Relaxed structures from a DFT study of La on In's site in InAlP2 (P-4m2)

They can include metastable forms and reference structures, such as a clean host or a free molecule. Learned potentials proposed many of the starting structures, and made any amorphous part.

A periodic cell (Al12In11LaP24), relaxed in r2SCAN with forces of up to 0.25 eV/Å left:
48
Lattice="-4.0164 -8.0328 -5.6938 4.0164 -8.0328 5.6938 -8.0328 4.0164 5.6938" pbc="T T T"
La -4.026 -8.027 -5.638
Al -1.975 -10.093 -2.776
Al -6.047 -5.976 -2.785
Al -1.968 -5.967 -2.766
P -6.025 -8.027 -1.557
P -1.991 -8.03 -1.566
P -1.991 -12.111 -1.533
P -6.036 -3.975 -1.511
P -1.988 -3.959 -1.511
In -8.027 -8.026 -0.005
In -3.999 -8.011 -0.029
In -8.03 -3.995 0.022
In -4.01 -4.003 0.012
P -3.992 -10.025 1.493
P -0.027 -10.048 1.505
P -4.025 -6.02 1.542
P -0.037 -6.022 1.507
P -8.047 -6.024 1.556
P -8.044 -1.987 1.569
P -4.007 -1.998 1.56
P 0.017 -13.843 1.758
P 0.008 -2.214 1.752
Al -5.988 -10.024 2.774
Al -2.015 -10.043 2.827
Al -6.031 -6.026 2.837
Al -2.021 -6.024 2.836
Al -6.021 -2.005 2.845
Al -2.036 -2.054 2.914
P 1.851 -8.044 3.946
P -5.862 -12.053 3.967
P -6.028 -8.046 4.117
P -2.029 -8.038 4.114
P -6.028 -4.019 4.128
P -6.012 0.01 4.127
P -2.042 -4.055 4.181
In -0.017 -8.054 5.65
In -8.023 -8.035 5.684
In -4.022 -8.042 5.671
In -8.029 -4.018 5.687
In -4.045 -4.033 5.712
In 0.001 -4.028 5.683
In -8.01 0.001 5.69
P 0.047 -6.053 7.205
P -4.017 -6.05 7.233
P -4.019 -2.001 7.226
Al -6.058 -6.055 8.469
Al -1.964 -6.052 8.47
Al -6.064 -1.997 8.464

A periodic cell (Al12In11LaP24, charge +2), relaxed in r2SCAN with forces of up to 0.18 eV/Å left:
48
Lattice="-4.0164 -8.0328 -5.6938 4.0164 -8.0328 5.6938 -8.0328 4.0164 5.6938" pbc="T T T"
La -3.912 -8.044 -4.971
Al -6.126 -5.936 -2.793
P -2.042 -8.048 -1.66
P -5.982 -8.035 -1.641
P -1.977 -12.119 -1.512
P -6.056 -3.943 -1.509
P -2.013 -3.947 -1.506
In -3.998 -12.053 0.017
In -4.01 -8.045 -0.038
In -8.106 -3.998 -0.029
In -4.032 -4.009 0.01
P -4.008 -10.036 1.529
P -8.02 -6.041 1.499
P -3.987 -6.038 1.501
P -8.05 -1.98 1.527
P -4.02 -1.996 1.53
P 0.023 -9.957 1.578
P 0.04 -6.118 1.558
P -0.02 -13.535 1.783
P -0.004 -2.547 1.793
Al -6.018 -10.049 2.829
Al -2.015 -10.015 2.824
Al -1.994 -6.053 2.812
Al -5.995 -6.019 2.783
Al -6.029 -2.016 2.797
Al -9.943 -6.143 2.886
Al -2.098 -2.094 2.898
Al -9.977 -1.905 2.901
P -5.955 -8.014 4.084
P -1.971 -8.029 4.136
P -6.001 -4.021 4.074
P -5.987 -0.01 4.08
P -6.14 -12.034 4.151
P 2.17 -8.014 4.235
P -1.999 -4.091 4.166
In 0.058 -8.017 5.65
In -7.948 -7.874 5.584
In -8.011 -4.029 5.596
In -7.978 -0.166 5.585
In -3.998 -0.019 5.644
In -3.977 -8.006 5.677
In -4.038 -4.024 5.684
P -4.021 -6.021 7.23
P -0.024 -6.018 7.25
P -3.984 -2.007 7.203
Al -2.038 -5.997 8.535
Al -5.95 -2.064 8.544
Al -5.977 -5.953 8.57

A periodic cell (Al12In11LaP24, charge +1, atomic moments summing to 0.6 μB), relaxed in r2SCAN:
48
Lattice="-4.0164 -8.0328 -5.6938 4.0164 -8.0328 5.6938 -8.0328 4.0164 5.6938" pbc="T T T"
La -3.942 -8.032 -5.205
Al -6.1 -5.947 -2.781
P -5.992 -8.031 -1.604
P -2.014 -8.04 -1.621
P -1.976 -12.116 -1.516
P -6.05 -3.955 -1.502
P -1.994 -3.95 -1.506
In -4.001 -12.055 0.012
In -3.997 -8.031 -0.028
In -8.086 -3.991 -0.012
In -4.017 -4.007 0.013
P -3.998 -10.028 1.525
P 0.018 -9.995 1.549
P 0.023 -6.077 1.54
P -8.026 -6.031 1.517
P -3.996 -6.03 1.524
P -8.046 -1.983 1.545
P -4.011 -1.993 1.54
P -0.005 -13.632 1.798
P 0.01 -2.432 1.794
Al -6.008 -10.047 2.81
Al -2.003 -10.025 2.828
Al -6.005 -6.023 2.808
Al -1.993 -6.041 2.826
Al -6.021 -2.011 2.819
Al -9.958 -6.116 2.904
Al -2.072 -2.08 2.909
Al -9.981 -1.922 2.919
P -6.058 -12.042 4.091
P -5.982 -8.03 4.096
P -1.983 -8.033 4.133
P 2.102 -8.027 4.146
P -6.015 -4.02 4.099
P -5.998 0.001 4.097
P -2.016 -4.074 4.178
In 0.054 -8.031 5.644
In -7.971 -7.935 5.629
In -8.016 -4.023 5.645
In -7.986 -0.103 5.632
In -3.991 -8.019 5.673
In -4.04 -4.034 5.696
In -4.002 -0.009 5.658
P -4.015 -6.033 7.235
P 0.005 -6.039 7.231
P -3.997 -2.006 7.209
Al -5.999 -5.987 8.54
Al -2.006 -6.012 8.513
Al -5.985 -2.044 8.524

A periodic cell (Al12In11LaP24, charge +1, atomic moments summing to 0.5 μB), relaxed in r2SCAN with forces of up to 0.21 eV/Å left:
48
Lattice="-4.0164 -8.0328 -5.6938 4.0164 -8.0328 5.6938 -8.0328 4.0164 5.6938" pbc="T T T"
Al -6.01 -5.992 -2.785
P -1.969 -12.099 -1.505
P -6.001 -8.031 -1.54
P -1.986 -8.028 -1.537
P -6.059 -3.994 -1.512
P -2.006 -3.965 -1.527
In -3.999 -12.047 0.008
In -8.009 -8.008 0.003
In -3.991 -8.029 0.011
In -8.078 -4.001 0.027
In -4.032 -4.01 0.006
La -0.352 -0.195 0.032
P -0.048 -10.083 1.496
P -4.015 -10.041 1.542
P -4.01 -6.013 1.544
P -0.039 -6.021 1.497
P -8.009 -6.018 1.567
P -8.013 -1.989 1.568
P -3.97 -1.999 1.554
P 0.041 -14.006 1.683
P 0.062 -2.276 1.816
Al -2.021 -10.063 2.843
Al -6.012 -10.032 2.834
Al -6.003 -6.018 2.848
Al -2.017 -6.014 2.838
Al -5.999 -1.996 2.844
Al -2.024 -2.051 2.949
Al -9.983 -1.98 2.904
Al -9.932 -6.06 2.952
P 1.632 -7.998 3.8
P -6.028 -12.039 4.103
P -6.017 -8.032 4.131
P -2.049 -8.036 4.106
P -6.004 -4.007 4.131
P -5.991 0.017 4.128
P -2.019 -4.06 4.192
In -7.993 -8.11 5.7
In -4.031 -8.033 5.697
In -0.107 -8.016 5.711
In -8.005 -4.038 5.683
In -4.036 -4.016 5.717
In -8.001 -0.014 5.654
P -4.005 -6.024 7.248
P 0.044 -6.018 7.247
P -4.004 -1.989 7.227
Al -6.069 -6.087 8.428
Al -6.046 -1.906 8.424
Al -1.974 -6.011 8.528

A periodic cell (Al12In11LaP24, charge +2), relaxed in r2SCAN with forces of up to 0.19 eV/Å left:
48
Lattice="-4.0164 -8.0328 -5.6938 4.0164 -8.0328 5.6938 -8.0328 4.0164 5.6938" pbc="T T T"
Al -5.991 -5.989 -2.807
P -1.943 -12.078 -1.497
P -5.983 -8.019 -1.543
P -1.976 -8.007 -1.544
P -6.056 -3.994 -1.529
P -2.011 -3.943 -1.547
In -3.975 -12.035 0.017
In -7.997 -7.987 -0.008
In -3.976 -8.033 0.016
In -8.094 -3.984 0.004
In -4.036 -4.002 -0.01
La -0.433 -0.35 0.053
P -0.034 -10.08 1.486
P -7.997 -5.999 1.549
P -3.999 -6.003 1.525
P -0.012 -6.037 1.505
P -3.96 -1.98 1.53
P 0.043 -14.073 1.625
P -4.015 -10.035 1.55
P -8.005 -1.975 1.551
P 0.066 -2.371 1.884
Al -2.006 -10.066 2.832
Al -5.99 -6.004 2.829
Al -2.011 -6.011 2.816
Al -5.994 -1.971 2.823
Al -6.013 -10.03 2.852
Al -9.985 -1.967 2.87
Al -9.886 -6.037 2.963
Al -2.058 -2.03 2.965
P 1.631 -7.951 3.801
P -6.093 -12.025 4.144
P -5.995 -8.013 4.114
P -2.042 -8.033 4.08
P -5.98 -3.987 4.103
P -5.976 0.037 4.114
P -1.984 -4.06 4.174
In -7.988 -0.051 5.618
In -7.955 -8.129 5.699
In -4.018 -8.016 5.69
In -0.127 -7.976 5.714
In -7.972 -4.044 5.663
In -4.028 -3.989 5.703
P -3.99 -6 7.225
P -3.982 -1.971 7.207
P 0.04 -5.996 7.261
Al -6.052 -6.054 8.412
Al -5.998 -1.866 8.428
Al -1.982 -5.973 8.535

A periodic cell (Al24In23LaP48), relaxed in r2SCAN:
96
Lattice="0 8.0328 11.3876 8.0328 -12.0491 0 8.0328 12.0491 0" pbc="T T T"
In 8.038 -7.973 0.001
In 4.018 -4.02 0.005
In 8.038 -4 0.009
In 12.053 -4.022 0.002
In 8.033 -0.005 -0.001
In 8.036 7.967 0.01
La 8.023 12.049 0.063
P 12.061 -2.01 1.549
P 8.037 1.991 1.542
P 4.021 6.015 1.545
P 12.049 6.015 1.546
P 8.038 -5.989 1.571
P 4.008 -2.01 1.555
P 8.034 -1.999 1.559
P 4.013 2 1.552
P 12.062 2.004 1.55
P 8.034 5.973 1.556
P 8.042 -9.825 1.721
P 8.034 9.825 1.727
Al 6.021 -2.01 2.85
Al 10.047 -2.01 2.847
Al 6.032 1.999 2.838
Al 10.041 1.996 2.835
Al 6.022 6.009 2.85
Al 10.044 6.007 2.85
Al 6.016 -6.022 2.854
Al 10.054 -6.019 2.857
Al 2.037 2.061 2.906
Al 14.041 2.058 2.899
Al 6 9.984 2.908
Al 10.065 9.988 2.913
P 6.024 -4.016 4.145
P 10.048 -4.013 4.146
P 2.003 0.005 4.133
P 6.027 0 4.136
P 10.049 -0.001 4.135
P 14.073 0.001 4.122
P 6.04 3.998 4.132
P 10.032 3.994 4.131
P 2.049 4.05 4.192
P 14.027 4.046 4.188
P 5.992 7.986 4.189
P 10.072 7.986 4.186
In 8.036 -4.02 5.689
In 4.01 0.016 5.675
In 8.039 0.002 5.682
In 12.069 0.016 5.669
In 0.005 4.013 5.693
In 4.061 4.012 5.706
In 8.036 4.008 5.696
In 12.011 4.007 5.7
In 3.996 8.009 5.728
In 8.033 8.02 5.697
In 12.07 8.007 5.722
In 8.035 12.046 5.695
P 8.034 -6.033 7.239
P 8.033 -2.004 7.228
P 4.024 2.001 7.248
P 8.036 2.001 7.245
P 12.05 2 7.245
P 4.042 5.991 7.249
P 8.033 6.013 7.25
P 12.022 5.99 7.238
P 8.032 10.034 7.239
P 4.042 10.068 7.205
P 12.025 10.061 7.202
P 8.034 14.053 7.245
Al 5.99 -1.988 8.481
Al 10.073 -1.986 8.481
Al 6.029 2.001 8.545
Al 10.043 2.001 8.542
Al 2.034 5.996 8.502
Al 10.033 6.016 8.548
Al 14.028 5.993 8.495
Al 6.024 10.039 8.533
Al 10.04 10.038 8.529
Al 6.026 14.054 8.542
Al 10.043 14.054 8.539
Al 6.031 6.015 8.552
P 2.151 8.037 9.676
P 13.91 8.031 9.669
P 6.029 -0.012 9.835
P 10.044 -0.01 9.833
P 2.008 4.013 9.84
P 6.031 4.007 9.847
P 10.043 4.007 9.842
P 14.063 4.014 9.84
P 6.044 8.031 9.83
P 10.024 8.031 9.829
P 6.027 12.043 9.832
P 10.046 12.043 9.828
In 4.041 8.028 11.373
In 12.025 8.032 11.372
In 4.02 12.042 11.385
In 8.037 12.022 11.378
In 12.051 12.042 11.384

A periodic cell (Al12In11LaP24, charge +1, net moment 1 μB), relaxed in HSE06:
48
Lattice="-4.0164 -8.0328 -5.6938 4.0164 -8.0328 5.6938 -8.0328 4.0164 5.6938" pbc="T T T"
La -3.953 -8.031 -5.213
Al -6.096 -5.954 -2.78
P -5.991 -8.033 -1.592
P -2.015 -8.04 -1.61
P -1.984 -12.115 -1.518
P -6.047 -3.959 -1.502
P -2.002 -3.951 -1.506
In -4.004 -12.052 0.012
In -3.997 -8.032 -0.025
In -8.082 -3.994 -0.014
In -4.02 -4.011 0.016
P -4.001 -10.029 1.521
P 0.014 -9.994 1.548
P 0.02 -6.077 1.539
P -8.024 -6.028 1.513
P -3.998 -6.032 1.523
P -8.041 -1.987 1.537
P -4.009 -1.994 1.533
P 0 -13.626 1.791
P 0.01 -2.435 1.783
Al -6.007 -10.048 2.814
Al -2.007 -10.024 2.831
Al -6.007 -6.021 2.811
Al -1.996 -6.038 2.829
Al -6.019 -2.012 2.82
Al -9.958 -6.11 2.901
Al -2.072 -2.075 2.91
Al -9.974 -1.93 2.918
P -6.065 -12.044 4.1
P -5.98 -8.029 4.101
P -1.981 -8.031 4.137
P 2.101 -8.027 4.147
P -6.013 -4.019 4.11
P -5.991 -0.001 4.104
P -2.014 -4.07 4.182
In 0.051 -8.031 5.646
In -7.977 -7.925 5.621
In -8.019 -4.022 5.646
In -7.987 -0.112 5.624
In -3.99 -8.02 5.675
In -4.037 -4.033 5.699
In -3.997 -0.007 5.663
P -4.011 -6.033 7.233
P 0.01 -6.037 7.224
P -3.995 -2.005 7.206
Al -5.999 -5.987 8.536
Al -2 -6.013 8.514
Al -5.986 -2.044 8.519

A periodic cell (Al12In11LaP24), relaxed in HSE06:
48
Lattice="-4.0164 -8.0328 -5.6938 4.0164 -8.0328 5.6938 -8.0328 4.0164 5.6938" pbc="T T T"
La -4.024 -8.028 -5.647
Al -1.974 -10.091 -2.783
Al -6.046 -5.979 -2.789
Al -1.97 -5.969 -2.775
P -6.023 -8.028 -1.553
P -1.991 -8.03 -1.566
P -1.994 -12.109 -1.531
P -6.034 -3.978 -1.507
P -1.987 -3.962 -1.511
In -8.026 -8.029 -0.006
In -3.997 -8.011 -0.03
In -8.031 -3.995 0.02
In -4.008 -4.006 0.01
P -0.026 -10.051 1.501
P -3.993 -10.021 1.492
P -8.044 -6.024 1.547
P -4.026 -6.023 1.538
P -0.035 -6.019 1.503
P -8.041 -1.986 1.56
P -4.008 -1.999 1.552
P 0.015 -13.87 1.74
P 0.008 -2.187 1.736
Al -5.988 -10.029 2.78
Al -2.015 -10.042 2.829
Al -6.031 -6.025 2.84
Al -2.021 -6.024 2.837
Al -6.021 -2.003 2.846
Al -2.034 -2.052 2.91
P -5.878 -12.053 3.985
P 1.869 -8.043 3.964
P -6.031 -8.047 4.122
P -2.033 -8.037 4.122
P -6.03 -4.017 4.135
P -6.014 0.011 4.134
P -2.04 -4.053 4.184
In -0.015 -8.055 5.648
In -8.027 -8.041 5.685
In -4.027 -8.036 5.674
In -8.032 -4.017 5.688
In -4.043 -4.035 5.711
In 0.001 -4.026 5.685
In -8.013 0.008 5.693
P 0.045 -6.055 7.198
P -4.015 -6.046 7.236
P -4.019 -2.006 7.224
Al -6.057 -6.051 8.475
Al -1.961 -6.048 8.477
Al -6.063 -2 8.469

A periodic cell (Al12In11LaP24, charge +2), relaxed in HSE06:
48
Lattice="-4.0164 -8.0328 -5.6938 4.0164 -8.0328 5.6938 -8.0328 4.0164 5.6938" pbc="T T T"
La -3.931 -8.04 -4.969
Al -6.124 -5.944 -2.799
P -2.046 -8.048 -1.657
P -5.972 -8.035 -1.63
P -1.998 -12.118 -1.524
P -6.046 -3.951 -1.512
P -2.022 -3.945 -1.521
In -4.004 -12.051 0.024
In -4.003 -8.043 -0.029
In -8.102 -4 -0.034
In -4.028 -4.013 0.012
P -4.016 -10.033 1.533
P -8.014 -6.035 1.491
P -3.991 -6.037 1.508
P -8.039 -1.988 1.518
P -4.022 -1.992 1.52
P 0.025 -9.966 1.575
P 0.041 -6.106 1.556
P -0.015 -13.527 1.769
P -0.003 -2.55 1.774
Al -6.023 -10.066 2.844
Al -2.018 -10.016 2.826
Al -5.999 -6.019 2.792
Al -1.995 -6.049 2.818
Al -6.026 -2.019 2.806
Al -9.942 -6.134 2.875
Al -2.098 -2.085 2.892
Al -9.97 -1.915 2.892
P -5.954 -8.019 4.086
P -1.976 -8.028 4.143
P -6.002 -4.022 4.091
P -5.975 -0.006 4.083
P -6.151 -12.039 4.184
P 2.18 -8.015 4.247
P -1.996 -4.08 4.167
In 0.061 -8.02 5.642
In -7.963 -7.872 5.563
In -8.02 -4.027 5.6
In -7.983 -0.167 5.563
In -3.989 -0.017 5.648
In -3.984 -8.006 5.682
In -4.033 -4.026 5.69
P -4.012 -6.019 7.235
P -0.023 -6.03 7.237
P -3.985 -2.008 7.203
Al -2.028 -5.985 8.547
Al -5.951 -2.074 8.546
Al -5.975 -5.943 8.569

A periodic cell (Al12In11LaP24, charge +1, net moment 1 μB), relaxed in DD-RSH-CAM with forces of up to 0.11 eV/Å left:
48
Lattice="-4.0164 -8.0328 -5.6938 4.0164 -8.0328 5.6938 -8.0328 4.0164 5.6938" pbc="T T T"
La -3.951 -8.031 -5.21
Al -6.098 -5.956 -2.782
P -5.991 -8.033 -1.598
P -2.016 -8.041 -1.618
P -1.985 -12.115 -1.525
P -6.048 -3.96 -1.509
P -2.004 -3.951 -1.513
In -4.004 -12.051 0.012
In -3.996 -8.032 -0.025
In -8.085 -3.994 -0.016
In -4.02 -4.012 0.016
P -4.002 -10.029 1.528
P 0.022 -6.078 1.545
P -8.024 -6.027 1.517
P -3.998 -6.033 1.529
P -8.041 -1.987 1.542
P -4.011 -1.993 1.537
P 0.015 -9.994 1.555
P -0.001 -13.625 1.795
P 0.008 -2.436 1.787
Al -6.009 -10.05 2.817
Al -2.007 -10.025 2.83
Al -6.007 -6.02 2.811
Al -1.995 -6.038 2.829
Al -6.02 -2.012 2.821
Al -9.959 -6.11 2.899
Al -2.072 -2.074 2.908
Al -9.975 -1.931 2.916
P -6.077 -12.044 4.101
P -5.977 -8.03 4.094
P -1.98 -8.031 4.131
P -6.013 -4.019 4.104
P -5.988 0 4.097
P 2.115 -8.026 4.15
P -2.014 -4.069 4.176
In 0.054 -8.031 5.644
In -7.976 -7.924 5.618
In -8.02 -4.022 5.646
In -7.987 -0.113 5.621
In -3.989 -8.02 5.675
In -4.037 -4.033 5.698
In -3.996 -0.007 5.663
P -4.011 -6.033 7.24
P 0.007 -6.038 7.229
P -3.995 -2.006 7.213
Al -5.999 -5.985 8.539
Al -2.001 -6.011 8.517
Al -5.985 -2.046 8.522

A periodic cell (Al12In11LaP24), relaxed in DD-RSH-CAM:
48
Lattice="-4.0164 -8.0328 -5.6938 4.0164 -8.0328 5.6938 -8.0328 4.0164 5.6938" pbc="T T T"
La -4.023 -8.028 -5.645
Al -1.974 -10.09 -2.783
Al -6.047 -5.979 -2.789
Al -1.97 -5.97 -2.775
P -6.022 -8.028 -1.559
P -1.991 -8.03 -1.572
P -1.995 -12.109 -1.536
P -6.036 -3.978 -1.513
P -1.988 -3.962 -1.516
In -8.025 -8.029 -0.006
In -3.997 -8.011 -0.03
In -8.033 -3.995 0.021
In -4.008 -4.006 0.01
P -0.026 -10.052 1.507
P -3.994 -10.021 1.498
P -4.026 -6.023 1.544
P -0.035 -6.019 1.509
P -8.043 -6.024 1.552
P -8.041 -1.986 1.566
P -4.009 -1.999 1.557
P 0.014 -13.873 1.743
P 0.008 -2.185 1.74
Al -5.989 -10.028 2.78
Al -2.015 -10.043 2.83
Al -6.031 -6.025 2.84
Al -2.021 -6.023 2.837
Al -6.021 -2.004 2.846
Al -2.035 -2.051 2.909
P -5.882 -12.053 3.981
P 1.875 -8.043 3.961
P -6.031 -8.047 4.116
P -2.031 -8.036 4.116
P -6.03 -4.017 4.129
P -6.013 0.011 4.128
P -2.04 -4.053 4.178
In -0.013 -8.055 5.648
In -8.027 -8.043 5.684
In -4.027 -8.036 5.673
In -8.032 -4.018 5.689
In -4.044 -4.036 5.711
In 0 -4.026 5.685
In -8.013 0.009 5.692
P 0.045 -6.055 7.203
P -4.015 -6.046 7.242
P -4.019 -2.006 7.23
Al -6.056 -6.051 8.475
Al -1.961 -6.048 8.478
Al -6.062 -2 8.47

A periodic cell (Al12In11LaP24, charge +2), relaxed in DD-RSH-CAM:
48
Lattice="-4.0164 -8.0328 -5.6938 4.0164 -8.0328 5.6938 -8.0328 4.0164 5.6938" pbc="T T T"
La -3.93 -8.04 -4.953
Al -6.126 -5.946 -2.801
P -2.048 -8.049 -1.666
P -5.971 -8.035 -1.638
P -1.998 -12.118 -1.531
P -6.046 -3.951 -1.52
P -2.024 -3.945 -1.528
In -4.004 -12.051 0.024
In -4.003 -8.043 -0.029
In -8.104 -4 -0.036
In -4.029 -4.013 0.012
P -4.018 -10.033 1.54
P -8.014 -6.034 1.496
P -3.99 -6.038 1.514
P -8.04 -1.989 1.523
P -4.024 -1.99 1.524
P 0.026 -9.964 1.582
P 0.043 -6.109 1.562
P -0.018 -13.521 1.774
P -0.005 -2.557 1.779
Al -6.025 -10.068 2.846
Al -2.017 -10.015 2.825
Al -5.999 -6.019 2.791
Al -1.994 -6.05 2.817
Al -6.027 -2.019 2.805
Al -9.943 -6.134 2.872
Al -2.099 -2.084 2.89
Al -9.972 -1.916 2.89
P -5.95 -8.02 4.078
P -1.974 -8.028 4.137
P -6.002 -4.022 4.085
P -5.973 -0.006 4.076
P -6.164 -12.038 4.186
P -1.994 -4.079 4.16
P 2.194 -8.014 4.251
In 0.064 -8.019 5.64
In -7.961 -7.868 5.56
In -8.022 -4.028 5.599
In -7.983 -0.172 5.56
In -3.987 -0.017 5.647
In -3.982 -8.006 5.682
In -4.032 -4.025 5.689
P -4.013 -6.018 7.242
P -0.027 -6.03 7.243
P -3.984 -2.009 7.209
Al -2.03 -5.983 8.55
Al -5.949 -2.076 8.548
Al -5.974 -5.94 8.573
